Simulation summary

HISS predicts that interstitial Li near the interface of HfO2/SiO2 on Si(001) (model 2) (2.3 Å into the amorphous SiO2 from interface 3, the second interface of SiO2 with HfO2, bonded to 2 O at charge +1, Fermi level at the VBM of Si, against bcc Li) (remark: one site in one model; a hybrid's energy for a metal is a doubtful reference; not checked against measurements) has a defect formation energy in charge state +1 of -2.45 eV.
rev-vdW-DF2//r2SCAN+rVV10 predicts that the etch step *NH + HCl(g) → Cl (on 2 W) + *NH-H (HCl splitting its H-Cl bond; once the site has reacted with 1 HCl) on bare tetragonal W2N(001), of the β-Mo2N type (1.46 nm^2 surface supercell) (remark: not checked against measurements; a barrierless path may exist; a higher saddle may lie on the way; a lower path may exist; its electronic state is in doubt; the reference surface relaxed to a lower form; the saddle covers only a later part of the step; the surface is metastable, as it has a lower form) has an Ea from the initial state of the path of 1.55 eV and a ΔETS (relative to the separated reactants) of -0.93 eV.
HSE06 at r2SCAN's lattice gives an interstitial C atom in wurtzite aluminium nitride (No. 186) (defect charge +1, Cs point symmetry) a carbon–nitrogen bond distance in the defect center of 1.232 Å.
B3LYP-D4/C-PCM predicts that the third transition state in the aqueous cleavage of the Si-Si bond of Si(OH)3-SiH2CH3 (a cluster model of carbon-doped silicon) by F⁻ (3 further explicit waters, etchant at 1 mol/L, associative path; at this point: H transfer) has a length of the Si–Si bond to the leaving group of 4.101 Å and an imaginary-mode frequency νi (magnitude) of 638 cm^-1.
HSE06 on r2SCAN geometries predicts that an O atom (bonded to 1 Ga and 2 Zn; 3.04 Å from the defect) at an O vacancy holding one H (charge +1; as H on metal; the missing O was bonded to 1 In and 2 Ga; nearest metals Ga at 1.7 Å, In at 2.7 Å, Ga at 2.9 Å, Ga at 3.0 Å and Zn at 3.1 Å) in amorphous In-Ga-Zn-O (In:Ga:Zn = 1:2:1) (remark: such values missed their lab check; a learned potential made the glass) has a ¹⁷O QCC (C_Q) of 5.18 MHz.
r2SCAN+rVV10//rev-vdW-DF2 predicts that the decomposition of surface-bound NH3 to surface-bound NH2 and H on Ru(0001) with 11.8 coadsorbed F atoms per nm² (cell cross-section 1.02 nm^2) (remark: not checked against measurements) has a reaction energy at infinite separation of the adsorbed species of 1.66 eV.
DFT-r2SCAN predicts that an O atom (bonded to 1 In, 2 Ga and 1 Zn; 3.92 Å from the defect) at interstitial H (charge +1; as a hydroxyl; nearest metals Zn at 2.5 Å, Zn at 2.6 Å, In at 2.8 Å, In at 2.8 Å and In at 3.2 Å) in amorphous In-Ga-Zn-O (In:Ga:Zn = 2:1:2) (remark: such values missed their lab check; a learned potential made the glass; includes a lasting rearrangement of the glass) has a ¹⁷O QCC (C_Q) of 2.14 MHz and an electric-field-gradient (EFG) asymmetry η of 0.84.
r2SCAN+rVV10 predicts that Zn and Hf co-doped wurtzite AlN (16.7% and 16.7% of cation sites, respectively) (Al32Zn8Hf8N48 SQS (one configuration), (0001) film strained biaxially by -2%, homogeneous +P to -P or reverse switching through the layered hexagonal structure) (remark: this method missed its lab check; real films switch at far lower fields) has an intrinsic coercive field for forward switching, from the steepest slope of the energy path of 37.1 MV/cm and a theoretical intrinsic coercivity from the steepest slope of the polarization-reversal path, backward of 37.3 MV/cm.
LAK on r2SCAN geometries gives an In atom (bonded to 6 O at 2.06 to 2.40 Å) in indium gallium oxide (amorphous, 1 In per 1 Ga) (defect-free, melt-quenched sample 8) (remark: such values missed their lab check, which had only other elements; a learned potential made the glass) a ¹¹⁵In nuclear quadrupole coupling constant (C_Q) of -218 MHz.
r2SCAN+rVV10 gives perovskite BaTiO3 with 1 Ca for Ti and 1 O vacancy in 8 formula units (lowest arrangement found, stress-free, space group P1) (remark: not checked against measurements; functionals give different space groups) a max. Ti displacement from ideal site of 0.34 Å and a max. Ca displacement from ideal site of 0.08 Å.
DFT-r2SCAN gives P on Si's site next to interstitial H in ZrSiO4 (I41/amd) (charge -2, atom: O with 1 P at 1.81 Å and 2 Zr at 2.05 Å, 1.8 Å from the defect) a ground-state q_Bader(O) of -1.32 e and a Bader charge difference Δq of O (defective minus pristine crystal) of 0.16 e.
harmonic transition-state theory on RPBE//rev-vdW-DF2 predicts that the dissociation of adsorbed HCOOH into adsorbed CHOH and O on CO-precovered Ir(111) (7.8 CO per nm²) (cell cross-section 1.03 nm^2) (remark: the layer rearranges into a higher form than its reference, and a lower one may exist; the barrier may be too high, as the path starts above the reactants' lowest state) has a log10(k_rev/s⁻¹) at 300 °C, per site at unit coverages of 5.1.
DD-r2SCAN gives N on O's site in HfZrO4 (Pc) (on the O site with 2 Hf + 2 Zr neighbours at a mean 2.19 Å, net spin 1 μB at charge 0 and 0 μB at charge -1, in a metastable form at charge 0) (remark: one charge is never the lowest (negative U); such values missed their lab check) a spectral width of the emission at T = 0 K (e⁻ capture, initial q = 0) of 0.55 eV.
RPBE//r2SCAN+rVV10 gives the reaction H2O(g) + C2H5* → OH* + C2H6(g) (exchange with a surface group; the molecule's H atom bonds to the surface group's C atom, and the rest of the molecule stays on the surface) at a surface Ga atom on otherwise hydrogen-covered GaN(0001) surface (θ(H) = 3/4, H adsorbed on a neighbouring Ga atom, in-plane cell area 1.05 nm²) (remark: not checked against measurements) an energy of adsorption before reaction, with negative values for bound states of -0.70 eV, a ΔE_rxn from the separated reactants to the separated products of -0.87 eV, a ΔE_rxn from the separated reactants to the adsorbed products, prior to desorption of -0.67 eV and an E_des (product) of -0.21 eV.
DFT-r2SCAN predicts that Pd2Al3 (P-3m1) (remark: not checked against measurements) has an area-normalised bulk conductance in the ballistic limit ([10-10] direction, 300 K) of 0.548 ×10¹⁵ S/m².
LAK on r2SCAN geometries predicts that Zn2SnO4 (P4122) with Ge on 12.5% of the Zn sites (3.1×10²¹ cm⁻³) (periodic array of neutral dopants, site beside 4 O, at the undoped r2SCAN lattice, site symmetry 2, no spin-orbit coupling) (remark: not checked against measurements; another form is close in energy, and other methods may prefer it) has a calculated average energy of the Ge s in-gap band measured from the valence-band maximum of 2.06 eV, a calculated bottom of the Ge s level in the gap, above the valence band edge of 1.21 eV, a calculated Ge s gap-band top above the valence-band top of 2.55 eV, an occupation of the in-gap Ge s state of 100 % and a Ge s gap level, fraction on Ge of 31 %.